Simulation summary

orthorhombic Ba₂MoN₂ (Ibam); r²SCAN; ρ 5.30 g/cm3; E_hull (compound itself excluded from the hull) 327 meV/atom; cohesive energy of the solid 4.40 eV per atom; DOS at EF 0.51 per eV per atom
rhombohedral MgTeO₃ (magnesium tellurite) (R3̄); r2SCAN+rVV10; ρ 4.55 g/cm3; cohesive energy of the solid 4.51 eV per atom
Mn2NF (Cmmm); r²SCAN; ρ 4.92 g/cm3; E_hull (compound itself excluded from the hull) 38 meV/atom; cohesive energy of the solid 4.44 eV per atom; DOS at EF 0.19 per eV per atom
monoclinic B₁₂CoFe₄N₁₂S₂Se₃ (C2/m); r²SCAN; ρ 3.27 g/cm3; E_hull (compound itself excluded from the hull) 32 meV/atom; cohesive energy of the solid 6.04 eV per atom
Sb14B19N19Te14S7 (P3); r2SCAN+rVV10; ρ 4.78 g/cm3; E_hull (compound itself excluded from the hull) 39 meV/atom; cohesive energy of the solid 4.99 eV per atom
NbV2Se3 (Cmcm); r2SCAN+rVV10; ρ 6.44 g/cm3; cohesive energy of the solid 5.02 eV per atom
Cs6WAs4 (P-43m); r²SCAN; ρ 3.66 g/cm3; E_hull (compound itself excluded from the hull) 217 meV/atom; cohesive energy of the solid 2.49 eV per atom
monoclinic AlFe₃Li₄Mn₈O₁₆ (Pm); r2SCAN+U; ρ 3.94 g/cm3; E_hull (compound itself excluded from the hull) 15 meV/atom
triclinic Ba₂HfNbTe₆ (P1̄); r²SCAN; ρ 6.23 g/cm3; E_hull (compound itself excluded from the hull) 39 meV/atom; cohesive energy of the solid 4.32 eV per atom
triclinic CuSe₆V₃ (P1̄); r²SCAN; ρ 5.56 g/cm3; E_hull (compound itself excluded from the hull) 33 meV/atom; cohesive energy of the solid 4.11 eV per atom; DOS at EF 0.23 per eV per atom
hexagonal Al₃RuTh₂ (P6₃/mmc); r²SCAN; ρ 8.82 g/cm3; E_hull (compound itself excluded from the hull) 51 meV/atom; cohesive energy of the solid 5.36 eV per atom; DOS at EF 0.65 per eV per atom
orthorhombic Se₅Sr₂Y₂ (Pnnm); r2SCAN+rVV10; ρ 4.90 g/cm3; E_hull (compound itself excluded from the hull) 17 meV/atom; cohesive energy of the solid 5.19 eV per atom
GeS2 (P42/nmc); r²SCAN; ρ 3.25 g/cm3; E_hull (compound itself excluded from the hull) 40 meV/atom; cohesive energy of the solid 3.62 eV per atom [experiment: GeS2 (phase not stated): density 2.94 g/cm³ (287 K), cohesive energy 3.63 eV per atom (heats of formation)]
orthorhombic MnP₂SZr (Cmmm); r2SCAN+rVV10; ρ 4.92 g/cm3; E_hull (compound itself excluded from the hull) 205 meV/atom; cohesive energy of the solid 4.86 eV per atom; DOS at EF 0.28 per eV per atom
tetragonal FeSi₃ (P4/nmm); r²SCAN; ρ 4.25 g/cm3; E_hull (compound itself excluded from the hull) 168 meV/atom; cohesive energy of the solid 4.71 eV per atom; DOS at EF 0.48 per eV per atom
orthorhombic O₆TiVZr (Pca2₁); r2SCAN+U; ρ 5.09 g/cm3; E_hull (compound itself excluded from the hull) 7 meV/atom
trigonal Bi₄Cu₂Sn₂Sr (P3m1); r²SCAN; ρ 7.33 g/cm3; E_hull (compound itself excluded from the hull) 211 meV/atom; cohesive energy of the solid 2.83 eV per atom; DOS at EF 0.39 per eV per atom
rhombohedral CaLi₂NiS₃ (R3m); r²SCAN; ρ 2.93 g/cm3; E_hull (compound itself excluded from the hull) 98 meV/atom; cohesive energy of the solid 4.07 eV per atom
IrV2O5 (Pc); r2SCAN+U; ρ 7.39 g/cm3; E_hull (compound itself excluded from the hull) 132 meV/atom
orthorhombic C₁₃₅Li₁₃Ti₁₅ (Cmmm); r²SCAN; ρ 2.65 g/cm3; E_hull (compound itself excluded from the hull) 32 meV/atom; cohesive energy of the solid 7.03 eV per atom; DOS at EF 0.15 per eV per atom
rhombohedral Cu₂NiO₅Zn (R3̄m); r2SCAN+U; ρ 6.24 g/cm3; E_hull (compound itself excluded from the hull) 57 meV/atom; DOS at EF 0.26 per eV per atom
Sn3O4 (P21/c); r2SCAN+rVV10; ρ 6.18 g/cm3; cohesive energy of the solid 4.76 eV per atom
orthorhombic MgSi₅ (Cmcm); r²SCAN; ρ 2.23 g/cm3; E_hull (compound itself excluded from the hull) 75 meV/atom; cohesive energy of the solid 4.15 eV per atom
hexagonal GeLaLi (P6̄2m), NM calculation; r²SCAN; ρ 5.06 g/cm3; cohesive energy of the solid 3.91 eV per atom; DOS at EF 0.017 per eV per atom
triclinic DyN₂Zr₃ (P1̄); r²SCAN; ρ 7.52 g/cm3; E_hull (compound itself excluded from the hull) 46 meV/atom; DOS at EF 0.53 per eV per atom
tetragonal MoNi₂P₃Zn (P4/nmm); r2SCAN+rVV10; ρ 6.89 g/cm3; E_hull (compound itself excluded from the hull) 214 meV/atom; cohesive energy of the solid 4.34 eV per atom; DOS at EF 0.28 per eV per atom
Ta2CN (P63/mmc); r²SCAN; ρ 14.51 g/cm3; E_hull (compound itself excluded from the hull) 116 meV/atom; cohesive energy of the solid 7.99 eV per atom; DOS at EF 0.25 per eV per atom
orthorhombic LaInO3 (Pnma); r²SCAN; ρ 7.12 g/cm3; E_hull (compound itself excluded from the hull) -31 meV/atom; cohesive energy of the solid 5.77 eV per atom
orthorhombic AlFe₃O₆ (Pna2₁); r2SCAN+U; ρ 4.66 g/cm3; E_hull (compound itself excluded from the hull) 30 meV/atom
orthorhombic Cd₂Cu₂O₅ (Pna2₁); r²SCAN; ρ 6.53 g/cm3; E_hull (compound itself excluded from the hull) 1 meV/atom; cohesive energy of the solid 3.64 eV per atom
monoclinic Ca₂F₈IrPt (C2/m); HSE; ρ 5.84 g/cm3
orthorhombic BCCr (Pnma), NM calculation; r²SCAN; ρ 5.56 g/cm3; cohesive energy of the solid 5.67 eV per atom; DOS at EF 0.396 per eV per atom